According to HSE06, Ga_i in zinc-blende GaP (most stable geometry for each charge state) (remark: not checked against measurements) has a relaxation volume (charge state +3, electron reservoir at the VBM) of 24.6 Å³, a relaxation volume at charge +3, Fermi level at the bottom of the conduction band of 15.0 Å³, a strain derivative of the defect formation energy, dE_f/dε, for biaxial tension in the (001) plane, q = +3, E_F at the VBM of -154 meV/% and a strain coefficient of the formation energy for uniaxial stress along [110], tension positive, charge state q = +3, E_F = VBM of -75 meV/%.
At the HSE06 level, the V_P–H_i pair in zinc-blende InP in F-43m (most stable geometry for each charge state) shows a relaxation volume ΔV_rel of the 0 charge state of -14.5 Å³, a minimum dE_f/dε over defect orientations for biaxial tensile strain in the (001) plane, charge state 0 of -9 meV/%, a maximum dE_f/dε over defect orientations for biaxial tensile strain in the (001) plane, charge state 0 of 193 meV/%, a strain derivative of the defect formation energy for uniaxial stress along [110] (tensile strain positive), charge state 0, minimum over defect orientations of -5 meV/% and a maximum ∂E_form/∂ε over orientations, uniaxial tension along [110] with lateral relaxation, charge state 0 of 109 meV/%.
According to r2SCAN, the W_Ru–V_Ru pair in hexagonal close-packed Ru (in the lowest-energy configuration along its migration path) (remark: a rival form or path lies close; the same calculation in PBEsol missed its lab check) has an Ω_rel of -1.9 Å³.
At the DD-r2SCAN level, interstitial Ni in α-Al2O3 in R-3c (in its lowest form at each charge) (remark: not checked against measurements) shows a relaxation volume ΔV_rel of the 0 charge state of 11.3 Å³, a slope of the defect formation energy versus biaxial strain in the (001) plane (tensile positive) for charge state 0 of -245 meV/%, a strain derivative of the defect formation energy for uniaxial stress along [100] (tensile strain positive), charge state 0, minimum over defect orientations of -97 meV/% and a maximum ∂E_form/∂ε over orientations, uniaxial tension along [100] with lateral relaxation, charge state 0 of -78 meV/%.
At the r2SCAN level, Ge_Mo in bcc Mo (remark: the same calculation in PBEsol missed its lab check) shows an Ω_rel of -1.7 Å³, a dE_f/dε for biaxial strain in the (110) plane, tension positive of 32 meV/% and a strain coefficient of the formation energy for uniaxial stress along [100], tension positive of 14 meV/%.
According to HSE06, the Ti_Hf–O_i pair in o-HfO2 in Pca21 (most stable geometry for each charge state) (remark: not checked against measurements) has a relaxation volume (charge state +2, electron reservoir at the VBM) of 3.0 Å³, a relaxation volume at charge +2, Fermi level at the bottom of the conduction band of 5.8 Å³, a strain derivative of the defect formation energy, dE_f/dε, for biaxial tension in the (001) plane, q = +2, E_F at the VBM of -61 meV/% and a strain coefficient of the formation energy for uniaxial stress along [100], tension positive, charge state q = +2, E_F = VBM of -65 meV/%.
At the r2SCAN level, C_i in diamond cubic Si (most stable geometry for each charge state) shows a relaxation volume ΔV_rel of the 0 charge state of 7.9 Å³, a minimum dE_f/dε over defect orientations for biaxial tensile strain in the (001) plane, charge state 0 of -150 meV/%, a maximum dE_f/dε over defect orientations for biaxial tensile strain in the (001) plane, charge state 0 of 119 meV/%, a strain derivative of the defect formation energy for uniaxial stress along [110] (tensile strain positive), charge state 0, minimum over defect orientations of -70 meV/% and a maximum ∂E_form/∂ε over orientations, uniaxial tension along [110] with lateral relaxation, charge state 0 of 105 meV/%.
At the HSEsol level, the Cu_Zn–F_O pair in wurtzite ZnO in P63mc (most stable geometry for each charge state) (remark: not checked against measurements) shows a relaxation volume (charge state +1, electron reservoir at the VBM) of 5.3 Å³, a relaxation volume at charge +1, Fermi level at the bottom of the conduction band of 7.6 Å³, a strain derivative of the defect formation energy, dE_f/dε, for biaxial tension in the (001) plane, q = +1, E_F at the VBM of -110 meV/%, a rate of change of the formation energy with uniaxial-stress tensile strain along [100], q = +1, Fermi energy at the valence band edge, lowest value over orientations of -42 meV/% and a max. dE_f/dε over orientations (uniaxial stress ∥ [100], tensile ε > 0, q = +1, E_F = E_VBM) of -24 meV/%.
At the DD-r2SCAN level, the B_C–F_i pair in 4H-SiC in P63mc (most stable geometry for each charge state) (remark: not checked against measurements) shows a relaxation volume (charge state +2, electron reservoir at the VBM) of 13.2 Å³, a relaxation volume at charge +2, Fermi level at the bottom of the conduction band of 14.1 Å³, a strain derivative of the defect formation energy, dE_f/dε, for biaxial tension in the (001) plane, q = +2, E_F at the VBM of -513 meV/%, a rate of change of the formation energy with uniaxial-stress tensile strain along [100], q = +2, Fermi energy at the valence band edge, lowest value over orientations of -225 meV/% and a max. dE_f/dε over orientations (uniaxial stress ∥ [100], tensile ε > 0, q = +2, E_F = E_VBM) of -164 meV/%.
At the PBEsol level, Al on Fe's site in bcc Fe in Im-3m (remark: the same calculation in RPBE missed its lab check) shows an Ω_rel of 1.5 Å³, a dE_f/dε for biaxial strain in the (110) plane, tension positive of -26 meV/% and a strain coefficient of the formation energy for uniaxial stress along [100], tension positive of -6 meV/%.
According to r2SCAN, P_i in β-Si3N4 (in the lowest-energy configuration along its migration path) (remark: a rival form or path lies close; not checked against measurements) has a relaxation volume (charge state +1, electron reservoir at the VBM) of 4.9 Å³ and a relaxation volume at charge +1, Fermi level at the bottom of the conduction band of 7.2 Å³.
According to DD-r2SCAN, the B_Si–P_Si pair in quartz (SiO2) in P3221 (most stable geometry for each charge state) (remark: not checked against measurements) has a relaxation volume ΔV_rel of the 0 charge state of -15.4 Å³, a slope of the defect formation energy versus biaxial strain in the (001) plane (tensile positive) for charge state 0 of 67 meV/%, a strain derivative of the defect formation energy for uniaxial stress along [100] (tensile strain positive), charge state 0, minimum over defect orientations of 23 meV/% and a maximum ∂E_form/∂ε over orientations, uniaxial tension along [100] with lateral relaxation, charge state 0 of 37 meV/%.
According to r2SCAN, the Re_Ti–V_Ti pair in osbornite (TiN) (in the lowest-energy configuration along its migration path) (remark: a rival form or path lies close; not checked against measurements) has an Ω_rel of -2.4 Å³.
According to r2SCAN, Ta_Ga in wurtzite GaN (most stable geometry for each charge state) (remark: not checked against measurements) has a relaxation volume (charge state +2, electron reservoir at the VBM) of 7.1 Å³, a relaxation volume at charge +2, Fermi level at the bottom of the conduction band of 18.5 Å³, a strain derivative of the defect formation energy, dE_f/dε, for biaxial tension in the (001) plane, q = +2, E_F at the VBM of -220 meV/% and a strain coefficient of the formation energy for uniaxial stress along [100], tension positive, charge state q = +2, E_F = VBM of -74 meV/%.
At the r2SCAN level, O_i in CaAl2 in Fd-3m shows a relaxation volume in a 192-site supercell of 7.8 Å³, a distance from the point-defect atom to the closest aluminum atom of 1.82 Å and a Bader charge on the O point-defect atom of -1.77 e.
At the PBEsol level, Si_Au in fcc Au (remark: this method missed its lab check) shows an Ω_rel of -1.6 Å³, a dE_f/dε for biaxial strain in the (111) plane, tension positive of 11 meV/% and a strain coefficient of the formation energy for uniaxial stress along [100], tension positive of 1 meV/%.
At the HSE06 level, S_i in beta-Ga2O3 (in the lowest-energy configuration along its migration path) (remark: a rival form or path lies close; not checked against measurements) shows a relaxation volume ΔV_rel of the 0 charge state of 19.9 Å³.
According to DD-r2SCAN, C_O in ZrHfO4 in Pc (chemically ordered alloy, most stable configuration at every charge state) (remark: not checked against measurements) has a relaxation volume (charge state +3, electron reservoir at the VBM) of 6.9 Å³ and a relaxation volume at charge +3, Fermi level at the bottom of the conduction band of 13.4 Å³.
At the r2SCAN level, Cl on Ru's site in Ru2Si in Pnma (the 4c Ru site whose nearest neighbor is Si at 2.45 Å) shows a relaxation volume in a 192-site supercell of 6.5 Å³, a distance from the point-defect atom to the closest ruthenium atom of 2.25 Å, an off-center displacement of the Cl defect atom of 0.63 Å and a Bader charge on the Cl point-defect atom of -0.53 e.
According to DD-r2SCAN, Al_In in bixbyite In2O3 in Ia-3 (most stable geometry for each charge state) (remark: not checked against measurements) has a relaxation volume ΔV_rel of the 0 charge state of -11.5 Å³, a slope of the defect formation energy versus biaxial strain in the (001) plane (tensile positive) for charge state 0 of 132 meV/%, a strain derivative of the defect formation energy for uniaxial stress along [110] (tensile strain positive), charge state 0, minimum over defect orientations of 35 meV/% and a maximum ∂E_form/∂ε over orientations, uniaxial tension along [110] with lateral relaxation, charge state 0 of 55 meV/%.
According to HSE06, the Li_Zn–H_i pair in ZnGaInO4 in P2/m (cation-ordered supercell, global-minimum configuration found per charge state) (remark: not checked against measurements) has a relaxation volume (charge state +1, electron reservoir at the VBM) of 3.4 Å³ and a relaxation volume at charge +1, Fermi level at the bottom of the conduction band of 7.1 Å³.
At the DD-r2SCAN level, the C_B–H_i pair in BN in F-43m (most stable geometry for each charge state) (remark: not checked against measurements) shows a relaxation volume (charge state +1, electron reservoir at the VBM) of 4.1 Å³, a relaxation volume at charge +1, Fermi level at the bottom of the conduction band of 4.7 Å³, a strain derivative of the defect formation energy, dE_f/dε, for biaxial tension in the (001) plane, q = +1, E_F at the VBM of -166 meV/%, a rate of change of the formation energy with uniaxial-stress tensile strain along [110], q = +1, Fermi energy at the valence band edge, lowest value over orientations of -187 meV/% and a max. dE_f/dε over orientations (uniaxial stress ∥ [110], tensile ε > 0, q = +1, E_F = E_VBM) of 19 meV/%.
According to HSE06, F on As's site in zinc-blende GaAs in F-43m (in its lowest form at each charge) has a relaxation volume (charge state +2, electron reservoir at the VBM) of 9.4 Å³, a relaxation volume at charge +2, Fermi level at the bottom of the conduction band of 47.2 Å³, a minimum dE_f/dε over defect orientations for biaxial tensile strain in the (001) plane, q = +2, E_F at the VBM of -70 meV/%, a biaxial strain coefficient of the defect formation energy ((001) plane, tensile positive), highest value over all orientations, charge state +2, Fermi energy at the valence-band edge of -5 meV/%, a rate of change of the formation energy with uniaxial-stress tensile strain along [110], q = +2, Fermi energy at the valence band edge, lowest value over orientations of -47 meV/% and a max. dE_f/dε over orientations (uniaxial stress ∥ [110], tensile ε > 0, q = +2, E_F = E_VBM) of 41 meV/%.
At the r2SCAN level, Si on In's site next to interstitial H in CuAu-I ordered InGaAs2 in P-4m2 (an ordered alloy, in its lowest form at each charge) (remark: the pair may not be bound; not checked against measurements) shows a relaxation volume (charge state +2, electron reservoir at the VBM) of 3.7 Å³, a relaxation volume at charge +2, Fermi level at the bottom of the conduction band of 34.4 Å³, a strain derivative of the defect formation energy, dE_f/dε, for biaxial tension in the (001) plane, q = +2, E_F at the VBM of -102 meV/%, a minimum strain derivative of the defect formation energy over orientations, uniaxial tension along [100] of the tetragonal cell, charge state +2, Fermi level at the VBM of -67 meV/% and a strain coefficient of the formation energy (tension positive) for uniaxial loading along [100] of the tetragonal cell with free lateral relaxation, most positive over orientations, charge +2, Fermi level at E_V of -34 meV/%.